DFT results

p(2×2) buckled-dimer reconstruction of clean Ge(100), band of the rock of CH3 bonded to Si (mixed with the antisymmetric Si-C stretch of CH3 bonded to Si; the 2nd highest in wavenumber of 3 such; 2 modes per cell) at the reacting site after the step SiMe3(NMe2) → SiMe3* + NMe2*, A_cell = 1.3 nm² by PBEsol (remark: not checked against measurements; the product may have lower forms) -> IR band intensity per simulation cell (electric field along the surface normal) 1.1 km/mol
hydroxylated (0001) face of La₂O₃ in the hexagonal phase with an areal density of 10.0 OH per nm², band of the symmetric La-O stretch of OH bonded to Hf and two La (mixed with the skeletal bend at Hf bonded to three Cl and three O; one mode per cell) at the reacting site before the step O-HfCl3* + H2O → O-HfCl2(OH)* + HCl (earlier: HfCl4 binds at O-H and loses Cl as HCl), A_cell = 1.2 nm² by PBEsol (remark: not checked against measurements; one of several forms of this termination; less sure, as it couples to atoms that were held) -> IR band intensity per simulation cell (electric field along the surface normal) 8.6 km/mol
bare Al(111), band of the bend of CH bonded to two C and Ru (mixed with the C-C stretch of CH bonded to two C and Ru; the highest in wavenumber of 6 such; 2 modes per cell) at the reacting site after the step RuCp2 → Ru(C5H5)* + C5H5*, 1.1 nm² cell by PBEsol (remark: not checked against measurements; the product may have lower forms) -> IR band intensity per simulation cell (electric field along the surface normal) 0.0 km/mol
β-Si3N4(0001) with 6.0 OH and 6.0 NH per nm², band of the umbrella of CH3 bonded to N (mixed with the antisymmetric deformation of CH3 bonded to N; 6 modes per cell) at the reacting site after the step O-H* + Hf(NMe2)4 → O-Hf(NMe2)3* + HNMe2, 1.5 nm² cell by PBEsol (remark: not checked against measurements; the product may have lower forms) -> IR band intensity per simulation cell (electric field along the surface normal) 3.9 km/mol